Calculations on a surface Cu atom (bonded to 9 Cu, and to Ti of the adsorbate; level with the adsorbate-free surface's top heavy atom; one of 3 alike) beside the adsorbed product of the step Ti(NMe2)4 → Ti(NMe2)3* + NMe2* on bare Cu(111) (coverage 1.14 per nm²) with RPBE ΔSCF on r2SCAN+rVV10 geometries (remark: its lab check passed, but had no case like this; the product may have lower forms) yield a Cu 2p3/2 core-electron binding energy (CEBE) from EF on a scale anchored to one measured line of 932.65 eV and a ΔEB(Cu 2p3/2) relative to the substrate line of -0.16 eV.